| Compound | Space group | Case | Theory | Ionization potential [eV] |
|---|---|---|---|---|
| (112̄0)-oriented Ga₃Al₂Sb₅ surface | R3m | 8.8 Å thick | DFT (PBE) | 4.7 |
| (010)-oriented Sr₂PdO₃ surface | Immm | 4.0 Å thick | DFT (PBEsol) | 3.4 |